## tetragonal SrZn₂AlSi(100) (I4mm, no. 107), t_film = 8.5 Å
PBEsol results
surface energy: 1.02 J/m2

## Ga3AlPSb3 (Pmm2), neutral P vacancy, 32-atom cell, from the pure elements
LDA results
remark: doubtful: it includes the strain energy of another functional's geometry
formation energy: 3.12 eV

## WMoSSe3, neutral Se vacancy (site 2 of 3) in a sheet, 36-atom cell
LDA results
remark: doubtful
electron affinity: 4.72 eV

## Zr4CoNi (I422), neutral Zr vacancy, 24-atom cell, from the pure elements
N12 results
remark: doubtful: it includes the strain energy of another functional's geometry
formation energy: 2.94 eV

## monoclinic MoCrAs₂P₂ (Cm, no. 8)
HSE06 results
formation energy: -0.19 eV/atom

## monoclinic TiGaF₅ (C2/c, no. 15), lanthanum-on-titanium substitution, 1 out of 4
SCAN0 results
remark: doubtful
calculated widest gap near the Fermi level: 2.394 eV

## tetragonal Sr₃Hf₃HO₈ (I4, no. 79), long dopant–dopant distance
MACE-MPA-0 (machine-learned potential) results
remark: doubtful: the cell's symmetry or starting geometry may have kept it from a lower structure
interaction energy of the pair (negative for attraction): 1.019 eV

## orthorhombic GaAl₄P₄As(010) (Imm2, no. 44), t_film = 9.7 Å
HSE06 results
ionization potential: 5.79 eV

## Pb2ZnO2Cl2 (C2/m), sheet, 1 layer
TASK results
calculated smallest direct gap: 4.969 eV

## tetragonal CsRbCaCl₄ (I4mm, no. 107)
PBEsol results
lowest optical phonon at the zone centre (negative if imaginary): 12.02 cm⁻¹

## cubic Ca₂AuGa (Fm3̄m, no. 225), aluminum-on-gallium substitution, 1 out of 8
r2SCAN results
substitution energy: 0.63 eV

## monoclinic CoCu₃(010) (C2/m, no. 12), t_film = 6.1 Å
WC results
density of states within about 0.2 eV of the Fermi level: 0.909 states/eV per atom
spin polarisation near the Fermi level: -63.80 %
largest spin moment on one atom: 1.850 μB

## tetragonal Y₂AuAg₃(110) (P4mm, no. 99), t_film = 7.8 Å
r2SCAN+SOC results
remark: doubtful: it includes the strain energy of another functional's geometry
surface energy: 1.03 J/m2

## rhombohedral MgAlInSnO₆ (R3, no. 146)
r2SCAN results
bulk modulus: 188 GPa

## Ba3GeO5 (P-43m), Cs substituting for Ba, 1 in 12
r2SCAN+D3(BJ) results
substitution energy: 3.74 eV

## monoclinic IrRhAl₆ (C2/m, no. 12)
PBEsol results
formation energy: -0.65 eV/atom

## trigonal BaLaZn₂Si₂ (P3̄m1, no. 164)
MS-PBEl results
calculated band gap: 0.00 eV

## Cd3HgSe3Te (P3m1), neutral Cd interstitial, 32-atom cell, from the pure elements
HSE06 results
remark: doubtful: it includes the strain energy of another functional's geometry
formation energy: 0.96 eV

## hexagonal Mg₂Ge₃O₈ (P6₃mc, no. 186)
DD-r2SCANH results
calculated widest gap near the Fermi level: 6.455 eV
calculated gap between filled and empty levels: 6.455 eV

## rhombohedral Ti₂GeN (R3̄m, no. 166), neutral titanium vacancy, pure-element reservoirs, 28-atom supercell
PET-OMAD-S (machine-learned potential) results
formation energy: 2.16 eV

## monoclinic W₂Mo₃S₄Se₆ (Cm, no. 8)
PET-OMat-S+D3(BJ) (machine-learned potential) results
formation energy: -0.78 eV/atom

## orthorhombic Ba₅ZnIn₂(010) (Pbam, no. 55), t_film = 14.1 Å
r2SCAN results
density of states within about 0.2 eV of the Fermi level: 0.742 states/eV per atom

## Cd5ZnTe6 (R3), Se substituting for Te (site 3 of 4), 1 in 12
B3LYP results
remark: doubtful
calculated widest gap near the Fermi level: 1.841 eV

## Ca2AgCu4As3 (C222), Se substituting for As (4-fold site), 1 in 9
r2SCAN+SOC results
density of states within about 0.4 eV of the Fermi level: 0.277 states/eV per atom